Computed values

compound & space group & functional & bulk modulus [GPa] \\
\hline
C₂HfNTi₂ & P3m1 & DFT-PBEsol & 265 \\